Calculated properties

compound	method	remark	result
Ti0.61Hf0.31Pb0.08O1.92 glass	r2SCAN+rVV10	a learned potential made the glass; this method failed its lab check; its conductivities tend to be low	Allen-Feldman thermal conductivity at 600 K 1.08 W/(m·K)
amorphous Zn60Sn23In17 oxide	r2SCAN+rVV10	a learned potential made the glass; this method failed its lab check; its conductivities tend to be low	Allen-Feldman thermal conductivity at 100 K 0.472 W/(m·K); Allen-Feldman thermal conductivity at 150 K 0.610 W/(m·K); Allen-Feldman thermal conductivity at 200 K 0.703 W/(m·K); Allen-Feldman thermal conductivity at 250 K 0.766 W/(m·K); Allen-Feldman thermal conductivity at 400 K 0.860 W/(m·K); Allen-Feldman thermal conductivity at 500 K 0.888 W/(m·K)
amorphous Sn63In24Ga13 oxide	r2SCAN+rVV10	a learned potential made the glass; this method failed its lab check; its conductivities tend to be low	Allen-Feldman thermal conductivity at 100 K 0.432 W/(m·K); Allen-Feldman thermal conductivity at 150 K 0.575 W/(m·K); Allen-Feldman thermal conductivity at 200 K 0.675 W/(m·K); Allen-Feldman thermal conductivity at 250 K 0.745 W/(m·K); Allen-Feldman thermal conductivity at 400 K 0.855 W/(m·K); Allen-Feldman thermal conductivity at 500 K 0.889 W/(m·K)
Ge0.47Si0.13Sb0.09Te0.31 glass	r2SCAN+rVV10	a learned potential made the glass; this method failed its lab check; its conductivities tend to be low	Allen-Feldman thermal conductivity at 600 K 0.177 W/(m·K)
SiZrLaOxNy glass (Si:Zr:La = 66:19:15, O:N = 84:16)	r2SCAN+rVV10	a learned potential made the glass; this method failed its lab check; its conductivities tend to be low	Allen-Feldman thermal conductivity at 100 K 0.372 W/(m·K); Allen-Feldman thermal conductivity at 150 K 0.514 W/(m·K); Allen-Feldman thermal conductivity at 200 K 0.614 W/(m·K); Allen-Feldman thermal conductivity at 250 K 0.688 W/(m·K); Allen-Feldman thermal conductivity at 400 K 0.820 W/(m·K); Allen-Feldman thermal conductivity at 500 K 0.868 W/(m·K)
SiCaOxNy glass (Si:Ca = 66:34, O:N = 81:19)	r2SCAN+rVV10	a learned potential made the glass; this method failed its lab check; its conductivities tend to be low	Allen-Feldman thermal conductivity at 100 K 0.446 W/(m·K); Allen-Feldman thermal conductivity at 150 K 0.621 W/(m·K); Allen-Feldman thermal conductivity at 200 K 0.738 W/(m·K); Allen-Feldman thermal conductivity at 250 K 0.820 W/(m·K); Allen-Feldman thermal conductivity at 400 K 0.961 W/(m·K); Allen-Feldman thermal conductivity at 500 K 1.01 W/(m·K)
Hf0.32Te0.68O2 glass	r2SCAN+rVV10	a learned potential made the glass; this method failed its lab check; its conductivities tend to be low	Allen-Feldman thermal conductivity at 100 K 0.281 W/(m·K); Allen-Feldman thermal conductivity at 150 K 0.366 W/(m·K); Allen-Feldman thermal conductivity at 200 K 0.428 W/(m·K); Allen-Feldman thermal conductivity at 250 K 0.474 W/(m·K); Allen-Feldman thermal conductivity at 400 K 0.550 W/(m·K); Allen-Feldman thermal conductivity at 500 K 0.574 W/(m·K)
Si0.59Ca0.18P0.17Al0.06O1.875 glass	r2SCAN+rVV10	a learned potential made the glass; this method failed its lab check; its conductivities tend to be low	Allen-Feldman thermal conductivity at 100 K 0.410 W/(m·K); Allen-Feldman thermal conductivity at 150 K 0.555 W/(m·K); Allen-Feldman thermal conductivity at 200 K 0.655 W/(m·K); Allen-Feldman thermal conductivity at 250 K 0.726 W/(m·K); Allen-Feldman thermal conductivity at 400 K 0.855 W/(m·K); Allen-Feldman thermal conductivity at 500 K 0.903 W/(m·K)
Sn0.15Ge0.12Se0.73 glass	r2SCAN+rVV10	a learned potential made the glass; this method failed its lab check; its conductivities tend to be low	Allen-Feldman thermal conductivity at 100 K 0.127 W/(m·K); Allen-Feldman thermal conductivity at 150 K 0.134 W/(m·K); Allen-Feldman thermal conductivity at 200 K 0.137 W/(m·K); Allen-Feldman thermal conductivity at 250 K 0.138 W/(m·K); Allen-Feldman thermal conductivity at 400 K 0.140 W/(m·K); Allen-Feldman thermal conductivity at 500 K 0.140 W/(m·K)
Ge0.17Te0.33Se0.5 glass	r2SCAN+rVV10	a learned potential made the glass; this method failed its lab check; its conductivities tend to be low	Allen-Feldman thermal conductivity at 600 K 0.129 W/(m·K)
C-Si-H glass (22 at.% Si and 21 at.% H, balance C, 2.175 g/cc)	r2SCAN+rVV10	a learned potential made the glass; this method failed its lab check; its conductivities tend to be low	Allen-Feldman thermal conductivity at 600 K 1.03 W/(m·K)
amorphous Sb2Te3	r2SCAN+rVV10	a learned potential made the glass; this method failed its lab check; its conductivities tend to be low	Allen-Feldman thermal conductivity at 100 K 0.152 W/(m·K); Allen-Feldman thermal conductivity at 150 K 0.159 W/(m·K); Allen-Feldman thermal conductivity at 200 K 0.162 W/(m·K); Allen-Feldman thermal conductivity at 250 K 0.163 W/(m·K); Allen-Feldman thermal conductivity at 400 K 0.164 W/(m·K); Allen-Feldman thermal conductivity at 500 K 0.165 W/(m·K)
amorphous Ta42Hf30Sr15Zr13 oxide	r2SCAN+rVV10	a learned potential made the glass; this method failed its lab check; its conductivities tend to be low	Allen-Feldman thermal conductivity at 600 K 0.833 W/(m·K)
Ta0.51Al0.26Ge0.23O2.125 glass	r2SCAN+rVV10	a learned potential made the glass; this method failed its lab check; its conductivities tend to be low	Allen-Feldman thermal conductivity at 100 K 0.348 W/(m·K); Allen-Feldman thermal conductivity at 150 K 0.468 W/(m·K); Allen-Feldman thermal conductivity at 200 K 0.554 W/(m·K); Allen-Feldman thermal conductivity at 250 K 0.618 W/(m·K); Allen-Feldman thermal conductivity at 400 K 0.732 W/(m·K); Allen-Feldman thermal conductivity at 500 K 0.772 W/(m·K)
Al0.95La0.05O1.5 glass	r2SCAN+rVV10	a learned potential made the glass; this method failed its lab check; its conductivities tend to be low	Allen-Feldman thermal conductivity at 600 K 1.74 W/(m·K)
Sn0.49Al0.4In0.11O1.745 glass	r2SCAN+rVV10	a learned potential made the glass; this method failed its lab check; its conductivities tend to be low	Allen-Feldman thermal conductivity at 100 K 0.410 W/(m·K); Allen-Feldman thermal conductivity at 150 K 0.579 W/(m·K); Allen-Feldman thermal conductivity at 200 K 0.705 W/(m·K); Allen-Feldman thermal conductivity at 250 K 0.797 W/(m·K); Allen-Feldman thermal conductivity at 400 K 0.948 W/(m·K); Allen-Feldman thermal conductivity at 500 K 0.995 W/(m·K)
Ge0.22Se0.13S0.65 glass	r2SCAN+rVV10	a learned potential made the glass; this method failed its lab check; its conductivities tend to be low	Allen-Feldman thermal conductivity at 600 K 0.160 W/(m·K)
SiLaAlOxNy glass (Si:La:Al = 76:18:6, O:N = 41:59)	r2SCAN+rVV10	a learned potential made the glass; this method failed its lab check; its conductivities tend to be low	Allen-Feldman thermal conductivity at 600 K 1.11 W/(m·K)
Hf0.42Te0.58O2 glass	r2SCAN+rVV10	a learned potential made the glass; this method failed its lab check; its conductivities tend to be low	Allen-Feldman thermal conductivity at 100 K 0.293 W/(m·K); Allen-Feldman thermal conductivity at 150 K 0.385 W/(m·K); Allen-Feldman thermal conductivity at 200 K 0.453 W/(m·K); Allen-Feldman thermal conductivity at 250 K 0.503 W/(m·K); Allen-Feldman thermal conductivity at 400 K 0.586 W/(m·K); Allen-Feldman thermal conductivity at 500 K 0.613 W/(m·K)
In0.06As0.1Te0.76Se0.08 glass	r2SCAN+rVV10	a learned potential made the glass; this method failed its lab check; its conductivities tend to be low	Allen-Feldman thermal conductivity at 100 K 0.133 W/(m·K); Allen-Feldman thermal conductivity at 150 K 0.137 W/(m·K); Allen-Feldman thermal conductivity at 200 K 0.138 W/(m·K); Allen-Feldman thermal conductivity at 250 K 0.139 W/(m·K); Allen-Feldman thermal conductivity at 400 K 0.140 W/(m·K); Allen-Feldman thermal conductivity at 500 K 0.140 W/(m·K)
C-Si-H glass (10 at.% Si and 5 at.% H, balance C, 2.803 g/cc)	r2SCAN+rVV10	a learned potential made the glass; this method failed its lab check; its conductivities tend to be low	Allen-Feldman thermal conductivity at 100 K 0.411 W/(m·K); Allen-Feldman thermal conductivity at 150 K 0.739 W/(m·K); Allen-Feldman thermal conductivity at 200 K 1.05 W/(m·K); Allen-Feldman thermal conductivity at 250 K 1.31 W/(m·K); Allen-Feldman thermal conductivity at 400 K 1.86 W/(m·K); Allen-Feldman thermal conductivity at 500 K 2.06 W/(m·K)
Ge0.49S0.51 glass	r2SCAN+rVV10	a learned potential made the glass; this method failed its lab check; its conductivities tend to be low	Allen-Feldman thermal conductivity at 100 K 0.219 W/(m·K); Allen-Feldman thermal conductivity at 150 K 0.246 W/(m·K); Allen-Feldman thermal conductivity at 200 K 0.259 W/(m·K); Allen-Feldman thermal conductivity at 250 K 0.266 W/(m·K); Allen-Feldman thermal conductivity at 400 K 0.275 W/(m·K); Allen-Feldman thermal conductivity at 500 K 0.278 W/(m·K)
PbO–Ga2O3 glass (75 mol% PbO, 25 mol% Ga2O3)	r2SCAN+rVV10	a learned potential made the glass; this method failed its lab check; its conductivities tend to be low	Allen-Feldman thermal conductivity at 100 K 0.220 W/(m·K); Allen-Feldman thermal conductivity at 150 K 0.273 W/(m·K); Allen-Feldman thermal conductivity at 200 K 0.310 W/(m·K); Allen-Feldman thermal conductivity at 250 K 0.335 W/(m·K); Allen-Feldman thermal conductivity at 400 K 0.373 W/(m·K); Allen-Feldman thermal conductivity at 500 K 0.384 W/(m·K)
C-H glass (49 at.% H, balance C, 1.536 g/cc)	r2SCAN+rVV10	a learned potential made the glass; this method failed its lab check; its conductivities tend to be low	Allen-Feldman thermal conductivity at 600 K 0.903 W/(m·K)